Computed values

| formula | case | method | remark | result |
|---|---|---|---|---|
| amorphous gallium-zinc oxide (1:1 Ga:Zn) | Ga atom (with a share of the trapped electrons; neighbours O at 1.87, 1.91 and 1.93 Å; nearest metal Ga at 2.49 Å; 2.54 Å from the defect) at interstitial H (charge -1; as a hydroxyl; nearest metals Ga at 2.5 Å, Zn at 2.6 Å, Zn at 2.8 Å, Zn at 2.8 Å and Ga at 3.1 Å) | LAK on r²SCAN geometries | such values missed their lab check; a learned potential made the glass; metals trap two of the electrons; includes a lasting rearrangement of the glass | C_Q(⁷¹Ga) -20.9 MHz; quadrupole asymmetry parameter η 0.56 |
| amorphous In-Ga-Zn oxide (In:Ga:Zn = 2:3:1) | Ga atom (with a share of the trapped electrons; neighbours O at 1.87, 1.87 and 1.88 Å; nearest metal In at 2.66 Å; 1.64 Å from the defect) at an O vacancy (charge 0; the missing O was bonded to 2 In and 2 Ga; nearest metals Ga at 1.6 Å, In at 1.8 Å, In at 2.5 Å, Ga at 2.8 Å and Zn at 2.9 Å) | HSE06 on r²SCAN geometries | such values missed their lab check; a learned potential made the glass; the sign means little, as η is near 1 | C_Q(⁷¹Ga) -16.7 MHz; quadrupole asymmetry parameter η 0.90 |
| amorphous In-Ga-Zn-O (In:Ga:Zn = 1:3:6) | Ga atom (with a share of the trapped electrons; neighbours O at 1.85, 1.88 and 1.90 Å; nearest metal Zn at 2.38 Å; 2.46 Å from the defect) at an O vacancy holding one H (charge -1; as H on metal; the missing O was bonded to 2 Ga and 1 Zn; nearest metals Ga at 1.7 Å, Zn at 1.9 Å, Ga at 2.5 Å, Zn at 3.2 Å and Ga at 3.3 Å) | HSE06 on r²SCAN geometries | such values missed their lab check; a learned potential made the glass; it may ionize in a larger cell; metals trap two of the electrons, and in HSE06 such forms are almost never as stable as charge +1 | C_Q(⁷¹Ga) 12.3 MHz; quadrupole asymmetry parameter η 0.75 |
| amorphous In-Ga-Zn-O (In:Ga:Zn = 4:1:1) | Ga atom (bonded to 4 O at 1.82 to 1.89 Å) (the lower in coupling of 2 such), defect-free, melt-quenched sample 7 | r²SCAN with semicore states | such values missed their lab check; a learned potential made the glass | C_Q(⁷¹Ga) 13.5 MHz |